Computed values

Q: What does MACE-MPA-0 (machine-learned potential) give for YPdScO4 (yttrium palladium scandium oxide) (I4mm, no. 107)?
A: The formation energy is -2.6 eV per atom.

Task: estimate the PBEsol result for SnSi5C4Ge2 (P3m1, no. 156).
Answer: formation energy 0.4 eV per atom

Q: What does PBE give for Pb2ZrNbO6 (lead zirconium niobium oxide) (Fm-3m, no. 225) (remark: doubtful: it includes the strain energy of another functional's geometry)?
A: The formation energy is -2.2 eV per atom.

Task: estimate the PBE+D3(BJ) result for In4SeS3 (P1, no. 1).
Answer: formation energy -0.6 eV per atom

Q: What does PET-OMAD-S (machine-learned potential) give for Mo2S3Se (P3m1, no. 156) (remark: doubtful: it includes the strain energy of another functional's geometry)?
A: The formation energy is -0.9 eV per atom.

Task: estimate the PBE result for Ga3SbSe3Te3 (Cm) (remark: doubtful: it includes the strain energy of another functional's geometry).
Answer: formation energy -0.3 eV per atom

Task: estimate the PBE result for Nb2CAs MAX phase (P6_3/mmc, no. 194) (remark: doubtful: it includes the strain energy of another functional's geometry).
Answer: formation energy -0.7 eV per atom

Task: estimate the LDA result for tetragonal PbTiO3 (P4mm) (remark: doubtful: it includes the strain energy of another functional's geometry).
Answer: formation energy -2.6 eV per atom
When it is measured, the formation enthalpy is -1198.7 kJ/mol (macedonite, 298.15 K).

Q: What does LDA give for Li4Fe3CoO8 (lithium iron cobalt oxide) (R-3m, no. 166) (remark: doubtful: it includes the strain energy of another functional's geometry)?
A: The formation energy is -1.8 eV per atom.

Task: estimate the r2SCAN result for RuWO5 (ruthenium tungsten oxide) (Amm2, no. 38) (remark: doubtful: it includes the strain energy of another functional's geometry).
Answer: formation energy -1.7 eV per atom

Q: What does optB88-vdW give for Zr4S5Se3 (Pm, no. 6)?
A: The formation energy is -1.5 eV per atom.

Task: estimate the r2SCAN result for YLiTi2O6 (Pmn21).
Answer: formation energy -3.4 eV per atom

Q: What does LDA give for GaBP2 (P3m1)?
A: The formation energy is -0.1 eV per atom.

Q: What does PET-MAD-S 1.6 (machine-learned potential) give for In5Ga3 intermetallic (Pmmm, no. 47)?
A: The formation energy is 0.1 eV per atom.

Q: What does PBEsol give for MgHg2ZnSe4 (C2)?
A: The formation energy is -0.6 eV per atom.

Q: What does r2SCAN give for Sn2Si7C (P1)?
A: The formation energy is 0.3 eV per atom.

Task: estimate the PBEsol result for Fe3In2 intermetallic (R-3m, no. 166).
Answer: formation energy 0.1 eV per atom

Q: What does PBEsol give for Ag2ClBr (P3m1, no. 156)?
A: The formation energy is -0.4 eV per atom.

Q: What does PBE+D3(BJ) give for InGaBi2 (P3m1)?
A: The formation energy is 0.1 eV per atom.

Q: What does PET-MAD-S 1.6 (machine-learned potential) give for Cd5ZnTe6 (C2/m)?
A: The formation energy is -0.4 eV per atom.

Task: estimate the PET-MAD-S 1.6 (machine-learned potential) result for SrSiN2 (P4/nmm, no. 129).
Answer: formation energy -1.1 eV per atom

Task: estimate the PBEsol result for cubic perovskite BiAlO3 (Pm-3m) (started as Pm-3m).
Answer: formation energy -2.2 eV per atom

Task: estimate the LDA result for VNbCSi (R3m, no. 160).
Answer: formation energy -0.5 eV per atom

Q: What does PET-OMat-S (machine-learned potential) give for Pb3ZnSSe3 (R3m, no. 160)?
A: The formation energy is -0.5 eV per atom.

Task: estimate the r2SCAN result for Li6SiWO8 (P-42m) (remark: doubtful: it includes the strain energy of another functional's geometry).
Answer: formation energy -2.1 eV per atom

Task: estimate the revPBE result for HfTi3Si2Ge2 (Pm, no. 6) (remark: doubtful: it includes the strain energy of another functional's geometry).
Answer: formation energy -0.7 eV per atom

Task: estimate the PBE+D3(BJ) result for NbAsI (P3m1, no. 156).
Answer: formation energy -0.3 eV per atom

Task: estimate the MACE-MPA-0+D3(BJ) (machine-learned potential) result for cubic elpasolite CLLB.
Answer: formation energy -2.2 eV per atom

Task: estimate the r2SCAN result for In4NAsSb2 (R3m, no. 160) (remark: doubtful: it includes the strain energy of another functional's geometry).
Answer: formation energy 0.0 eV per atom

Q: What does r2SCAN give for Ge4S5TeSe2 (Cm, no. 8)?
A: The formation energy is -0.2 eV per atom.

Q: What does PBE give for CuPt-ordered In2PAs (R3m, no. 160)?
A: The formation energy is -0.2 eV per atom.

Task: estimate the PBE result for Dy2Cr15Si2 (dysprosium chromium silicide) (R-3m, no. 166).
Answer: formation energy 0.1 eV per atom